{"compound": "Hf₃Tl₄O₁₂", "space_group": "P1̄", "method": "DFT (PBEsol)", "magnetization M [μB/atom]": 0.0}
{"compound": "Fe2MoO6", "space_group": "P42/mnm", "method": "r2SCAN+U", "magnetization M [μB/atom]": 0.0}
{"compound": "Cd₃Pt₅", "space_group": "P4/mmm", "method": "BEEF-vdW", "magnetization M [μB/atom]": 0.0}
{"compound": "Zn₁₄Mg₉Cu₂Te₂₄", "space_group": "Pm", "method": "r2SCAN meta-GGA", "magnetization M [μB/atom]": 0.0}